HSE06 predicts that BaFeLaO₆Ti (Pma2) has a site magnetic moment (max.) of 3.95 Bohr magnetons, a saturation magnetic polarisation Js of 0.00 T and a FM stabilisation energy against the most favourable competing order of -188 meV per magnetic atom.
r2SCAN+D4 predicts that Li₂N₂Zr (P3̄m1) has a formation energy of -1.36 eV/atom.
r2SCAN+rVV10 gives the (102) surface of Zn2Be8Se7S3 (P1) a surface energy γ of 0.65 J m⁻².
HSE06 predicts that YSc3Se6 (R3) has a calculated electronic band gap of 2.20 eV.
r2SCAN predicts that Br₉C₂CaPr₅ (Cm) has a formation energy of -1.67 eV/atom.
r2SCAN predicts that C₂MoTi (R3̄m) has a bulk modulus B0 of 310 GPa.
r2SCAN predicts that MnIr5 (P2/m) has a degree of current spin polarization (negative when minority-spin dominated) of 0.00 %, a minimum plasma frequency over all directions of 3.66 eV, a highest Drude plasma frequency along any direction of 6.50 eV, an electron mean free path–resistivity product λρ_0 of 8.4 10⁻¹⁶ Ω m², a product of bulk resistivity and mean free path along the most favourable axis of 6.4 10⁻¹⁶ Ω m² and a (ρλ)_max (worst axis) of 15.6 10⁻¹⁶ Ω m².
r2SCAN+rVV10 predicts that Cs₂MgS₃ (P2₁/c) has a crystal density of 3.30 g/cc, a decomposition energy (negative if stable) of 55 meV per atom and a cohesive energy per atom of 3.40 eV/atom.
r2SCAN predicts that Ca₈GeNi₁₆Si₃Y₂ (P2₁/c) has a shear modulus of elasticity of 47 GPa and a Young's modulus of 123 GPa.
r2SCAN predicts that GdHfO₆Ta (Pna2₁) has a shear modulus of elasticity of 89 GPa and a Young's modulus of 229 GPa.
HSE06 gives Ga₈O₂₈Ti₇W (P1) a crystal density of 4.53 g/cc.
r2SCAN gives Au₃La₂Sn₅ (Cmc2₁) a total magnetic moment per atom of 0.00 μ_B/atom.
r2SCAN predicts that BaCuSi₂ThZn (P2₁/m) has an average formation energy E_f for a vacancy set of 1.91 eV.
PBEsol predicts that Pd₆SiTe₂ (P6̄2m) has a total magnetic moment per atom of 0.00 μ_B/atom.
r2SCAN+U gives perovskite CdO₃V (Pnma) a total magnetic moment per atom of 0.00 μ_B/atom.
HSE06 predicts that BaRh2Se4 (Pmmn) has a calculated electronic band gap of 1.65 eV.